With scalar-relativistic ωB97M-V, we obtain for an isolated pair of neutral He and Ir atoms (lowest electronic state found, head-on collision, by centre-of-mass energy) (remark: not checked against measurements) a turning-point distance for a collision energy of 300 eV of 0.4747 Å, a turning-point distance for a collision energy of 1000 eV of 0.3015 Å and a turning-point distance for a collision energy of 3000 eV of 0.1848 Å. Calculations on an isolated pair of neutral Rb and Ir atoms (lowest electronic state found, head-on collision, by centre-of-mass energy) with scalar-relativistic ωB97M-V (remark: not checked against measurements) yield a turning-point distance for a collision energy of 300 eV of 0.944 Å, a turning-point distance for a collision energy of 1000 eV of 0.702 Å and a turning-point distance for a collision energy of 3000 eV of 0.516 Å. With scalar-relativistic ωB97M-V, we obtain for the iridium–thallium neutral-atom pair in isolation (energies in the center-of-mass system, collision at zero impact parameter, lowest state found) (remark: not checked against measurements) a turning-point distance for a collision energy of 300 eV of 1.041 Å, a turning-point distance for a collision energy of 1000 eV of 0.792 Å and a turning-point distance for a collision energy of 3000 eV of 0.596 Å. Calculations on the selenium–niobium neutral-atom pair in isolation (energies in the center-of-mass system, collision at zero impact parameter, lowest state found) with scalar-relativistic CCSD(T) (remark: not checked against measurements) yield a turning-point distance for a collision energy of 1 eV of 1.766 Å, a turning-point distance for a collision energy of 3 eV of 1.711 Å, a turning-point distance for a collision energy of 10 eV of 1.584 Å, a turning-point distance for a collision energy of 30 eV of 1.393 Å, a turning-point distance for a collision energy of 300 eV of 0.867 Å and a turning-point distance for a collision energy of 1000 eV of 0.624 Å.